DFT results

Q: What does B2GP-PLYP-D3(BJ)//ωB97X-D3(BJ) give for the dissociative (e,2e) reaction of gas-phase MoF2Cl leading to neutral MoFCl and the F⁺ ion (remark: not checked against measurements)?
A: The 0 K thermochemical threshold energy is 22.70 eV.

Task: estimate the B2GP-PLYP-D3(BJ)//ωB97X-D3(BJ) result for the gas-phase dissociative ionization e⁻ + Mo(NH2)3 → Mo(NH2)2⁺ + NH2 + 2 e⁻ (remark: not checked against measurements).
Answer: 0 K thermochemical threshold energy 10.41 eV

Task: estimate the B2GP-PLYP-D3(BJ)//ωB97X-D3(BJ) result for electron-impact dissociative attachment of CrO(OH) gas forming Cr(OH) and O⁻ (remark: not checked against measurements).
Answer: 0 K thermochemical threshold energy 4.04 eV

Q: What does PBE0-D3(BJ)//ωB97X-D3(BJ) give for the gas-phase dissociative ionization e⁻ + IrCp(N2) → IrCp + N2⁺ + 2 e⁻ (remark: not checked against measurements)?
A: The 0 K thermochemical threshold energy is 17.41 eV.

Task: estimate the PBE0-D3(BJ)//ωB97X-D3(BJ) result for the gas-phase dissociative electron attachment e⁻ + Rh(Me-amd)(CO)2 → Rh(CO)2⁻ + Me-amd (Me-amd: N,N'-dimethylacetamidinato) (remark: not checked against measurements).
Answer: 0 K thermochemical threshold energy 1.72 eV

Q: What does ωB97M-V//ωB97X-D3(BJ) give for the gas-phase dissociative electron attachment e⁻ + InEt2(hmds) → InEt2 + hmds⁻ (hmds: bis(trimethylsilyl)amido) (remark: not checked against measurements)?
A: The 0 K thermochemical threshold energy is 1.10 eV.

Task: estimate the ωB97M-V//ωB97X-D3(BJ) result for the gas-phase dissociative ionization e⁻ + Si(CH2Ph)Cl3 → SiCl3⁺ + CH2Ph + 2 e⁻ (remark: not checked against measurements).
Answer: 0 K thermochemical threshold energy 11.30 eV

Q: What does ωB97M-V//ωB97X-D3(BJ) give for the gas-phase dissociative electron attachment e⁻ + ScH2(OH) → ScH2⁻ + OH (remark: not checked against measurements; spin-contaminated)?
A: The 0 K thermochemical threshold energy is 4.91 eV.

Q: What does PBE0-D3(BJ)//ωB97X-D3(BJ) give for the gas-phase dissociative ionization e⁻ + Si(nPr)Cl → SiCl + nPr⁺ (rearranged) + 2 e⁻ (remark: not checked against measurements)?
A: The 0 K thermochemical threshold energy is 10.06 eV.

Task: estimate the CCSD(T)//ωB97X-D3(BJ) result for the gas-phase dissociative electron attachment e⁻ + SiH(CF3) → SiH + CF3⁻ (remark: not checked against measurements).
Answer: 0 K thermochemical threshold energy 1.28 eV

Q: What does ωB97M-V//ωB97X-D3(BJ) give for the gas-phase dissociative electron attachment e⁻ + BMe(OH)2 → B(OH)2 + CH3⁻ (remark: not checked against measurements)?
A: The 0 K thermochemical threshold energy is 4.51 eV.

Q: What does PBE0-D3(BJ)//ωB97X-D3(BJ) give for e + BCl2(O2CH) → Cl + BCl(O2CH)+ + 2e (dissociative ionization, gas phase) (remark: not checked against measurements)?
A: The 0 K thermochemical threshold energy is 11.91 eV.

Q: What does ωB97M-V//ωB97X-D3(BJ) give for the gas-phase reaction e + GeH(GeH3) → GeH3⁺ + GeH + 2e (remark: not checked against measurements)?
A: The 0 K thermochemical threshold energy is 10.17 eV.

Q: What does PBE0-D3(BJ)//ωB97X-D3(BJ) give for the gas-phase dissociative electron attachment e⁻ + Ga(dmae) → Ga + dmae⁻ (dmae: 2-dimethylaminoethoxo) (remark: not checked against measurements)?
A: The 0 K thermochemical threshold energy is 2.64 eV.

Q: What does CCSD(T)//ωB97X-D3(BJ) give for e + MoFCl3 → Cl + MoFCl2+ + 2e (dissociative ionization, gas phase) (remark: not checked against measurements)?
A: The 0 K thermochemical threshold energy is 12.41 eV.

Task: estimate the B2GP-PLYP-D3(BJ)//ωB97X-D3(BJ) result for dissociative electron capture by gaseous SnCl2(AsH3) to form the SnCl2⁻ anion and neutral AsH3 (remark: not checked against measurements).
Answer: 0 K thermochemical threshold energy -1.14 eV